Calculated properties

the BaCa$_{2}$Pt (0 1 0) surface (space group Cmcm) was studied in DFT (r2SCAN), where its r2SCAN-calculated hydrogen adsorption energy ΔE_H equals -0.71 eV, its r2SCAN-calculated adsorption energy E$_{ads}$ for CO equals -1.659 eV and its ΔE(H*) − ΔE(CO*) computed with r2SCAN equals 0.95 eV. the LaAuGe (0001) surface (space group P6$_{3}$mc) (slab: large) was studied in DFT (r2SCAN), where its r2SCAN-calculated hydrogen adsorption energy ΔE_H equals -1.01 eV. Within DFT (r2SCAN), La$_{3}$Cu$_{4}$Si$_{4}$ (space group Immm) is found to have a r2SCAN-calculated hydrogen adsorption energy ΔE_H of -0.905 eV, a r2SCAN-calculated adsorption energy E$_{ads}$ for CO of -1.42 eV and a ΔE(H*) − ΔE(CO*) computed with r2SCAN of 0.51 eV. Within DFT (r2SCAN), the stannite Cu$_{2}$MnGeTe$_{4}$ (0 0 1) surface is found to have a r2SCAN-calculated hydrogen adsorption energy ΔE_H of 0.40 eV, a r2SCAN-calculated nitrogen adsorption energy ΔE_N of 2.06 eV and an E$_{ads}$(H) − E$_{ads}$(N) (r2SCAN) of -1.66 eV. Within DFT (r2SCAN), the (210) surface of Co2Ge (space group Pnma) is found to have a r2SCAN-calculated hydrogen adsorption energy ΔE_H of -0.52 eV, a r2SCAN-calculated nitrogen adsorption energy ΔE_N of -0.09 eV and an E$_{ads}$(H) − E$_{ads}$(N) (r2SCAN) of -0.43 eV. Within DFT (r2SCAN), the (10-11) surface of CuSb (space group P63/mmc) (slab: large) is found to have a r2SCAN-calculated hydrogen adsorption energy ΔE_H of 0.385 eV. the Ni$_{3}$Cu (1 1 2) surface (space group I4/mmm) (slab: large) was studied in DFT (r2SCAN), where its r2SCAN-calculated hydrogen adsorption energy ΔE_H equals -0.59 eV, its r2SCAN-calculated adsorption energy E$_{ads}$ for CH$_{3}$ equals 0.34 eV and its ΔE(H*) − ΔE(CH$_{3}$*) computed with r2SCAN equals -0.93 eV. The (210) surface of TiPtSi (space group Pnma) was studied in DFT (r2SCAN), where its r2SCAN-calculated hydrogen adsorption energy ΔE_H equals -0.54 eV, its r2SCAN-calculated nitrogen adsorption energy ΔE_N equals -1.91 eV and its E$_{ads}$(H) − E$_{ads}$(N) (r2SCAN) equals 1.366 eV. Zr15N16 (space group P-1) was studied in DFT (r2SCAN), where its r2SCAN-calculated hydrogen adsorption energy ΔE_H equals -0.28 eV. the Mg$_{2}$Au$_{3}$ (1 1 0) surface (space group I4/mmm) was studied in DFT (r2SCAN), where its r2SCAN-calculated hydrogen adsorption energy ΔE_H equals 0.01 eV, its r2SCAN-calculated chlorine adsorption energy ΔE_Cl equals -1.76 eV and its E$_{ads}$(H) − E$_{ads}$(Cl) (r2SCAN) equals 1.77 eV. Within DFT (r2SCAN), the VAl$_{8}$ (3 0 1) surface (space group I4/mmm) is found to have a r2SCAN-calculated hydrogen adsorption energy ΔE_H of -0.31 eV, a r2SCAN-calculated chlorine adsorption energy ΔE_Cl of -1.43 eV and an E$_{ads}$(H) − E$_{ads}$(Cl) (r2SCAN) of 1.12 eV. Within DFT (r2SCAN), the SrPdGe$_{3}$ (1 0 0) surface (space group I4mm) is found to have a r2SCAN-calculated hydrogen adsorption energy ΔE_H of -0.094 eV, a r2SCAN-calculated adsorption energy E$_{ads}$ for CO of -0.77 eV and a ΔE(H*) − ΔE(CO*) computed with r2SCAN of 0.68 eV. Within DFT (r2SCAN), the TiTa$_{6}$Mo$_{5}$ (0 1 0) surface (space group Cmmm) is found to have a r2SCAN-calculated hydrogen adsorption energy ΔE_H of -1.116 eV. Within DFT (r2SCAN), the V$_{5}$Sb$_{4}$ (1 1 0) surface (space group I4/m) (slab: large) is found to have a r2SCAN-calculated hydrogen adsorption energy ΔE_H of 0.459 eV. the TiTa$_{2}$B$_{2}$ (2 0 1) surface (space group P4/mbm) was studied in DFT (r2SCAN), where its r2SCAN-calculated hydrogen adsorption energy ΔE_H equals -1.216 eV. the Fe$_{2}$MnSi (1 1 0) surface (space group Fm-3m) was studied in DFT (r2SCAN), where its r2SCAN-calculated hydrogen adsorption energy ΔE_H equals -0.97 eV, its r2SCAN-calculated sulfur adsorption energy ΔE_S equals -2.86 eV and its E$_{ads}$(H) − E$_{ads}$(S) (r2SCAN) equals 1.90 eV. Within DFT (r2SCAN), TaIrSi (space group Pnma) is found to have a r2SCAN-calculated hydrogen adsorption energy ΔE_H of -0.74 eV. A (1 2 0)-oriented surface of mattagamite (CoTe$_{2}$) was studied in DFT (r2SCAN), where its r2SCAN-calculated hydrogen adsorption energy ΔE_H equals 0.12 eV, its r2SCAN-calculated nitrogen adsorption energy ΔE_N equals 2.13 eV and its E$_{ads}$(H) − E$_{ads}$(N) (r2SCAN) equals -2.009 eV. sigma-phase Ta$_{2}$Al was studied in DFT (r2SCAN) (remark: −1.03 eV on another face), where its r2SCAN-calculated hydrogen adsorption energy ΔE_H equals -1.24 eV. The (001) surface of BaScNi4P4 (space group P4/mmm) was studied in DFT (r2SCAN), where its r2SCAN-calculated hydrogen adsorption energy ΔE_H equals 0.09 eV, its r2SCAN-calculated sulfur adsorption energy ΔE_S equals -1.493 eV and its E$_{ads}$(H) − E$_{ads}$(S) (r2SCAN) equals 1.58 eV. the GdAg$_{2}$ (1 1 0) surface (space group I4/mmm) was studied in DFT (r2SCAN), where its r2SCAN-calculated hydrogen adsorption energy ΔE_H equals -0.33 eV, its r2SCAN-calculated adsorption energy E$_{ads}$ for CO equals -1.25 eV and its ΔE(H*) − ΔE(CO*) computed with r2SCAN equals 0.92 eV. Zr$_{2}$ZnN (space group P6$_{3}$/mmc) (slab: large) was studied in DFT (r2SCAN) (remark: −1.57 eV on another face), where its r2SCAN-calculated hydrogen adsorption energy ΔE_H equals -1.054 eV. Within DFT (r2SCAN), the FePd$_{5}$As (0 0 1) surface (space group P4/mmm) is found to have a r2SCAN-calculated hydrogen adsorption energy ΔE_H of -0.49 eV, a r2SCAN-calculated adsorption energy E$_{ads}$ for CO of -1.451 eV and a ΔE(H*) − ΔE(CO*) computed with r2SCAN of 0.96 eV. NbAs (space group I41md) was studied in DFT (r2SCAN), where its r2SCAN-calculated hydrogen adsorption energy ΔE_H equals -1.08 eV, its r2SCAN-calculated nitrogen adsorption energy ΔE_N equals -1.51 eV and its E$_{ads}$(H) − E$_{ads}$(N) (r2SCAN) equals 0.431 eV.